When AlZn2Cu7 (Cmmm, #65) is calculated with phonons alone in r²SCAN, at 300 K, the mean free path of electrons at 300 K in r2SCAN, with any correction for spin-orbit coupling is 20.6 nm and the phonon-limited resistivity at 300 K is 4.15 μΩ cm.
When NbHfC (Pmn21, #31) is calculated with the Boltzmann equation for a metal (on r²SCAN's electron-phonon coupling, with PBEsol's spin-orbit correction), the mean free path of electrons at 300 K in r2SCAN, with any correction for spin-orbit coupling is 6.3 nm, the phonon-limited resistivity at 300 K is 30.46 μΩ cm, the resistivity at 300 K of a square wire 8 nm wide in r2SCAN, with any correction for spin-orbit coupling is 24.6 μΩ cm, the Drude lifetime of the electrons at 300 K in r2SCAN, with any correction for spin-orbit coupling is 12.5 fs, the ratio of the highest to the lowest resistivity by direction in r2SCAN, with any correction for spin-orbit coupling is 3.53 and the phonon-limited resistivity at 300 K along the best direction in r2SCAN, with any correction for spin-orbit coupling is 16.26 μΩ cm.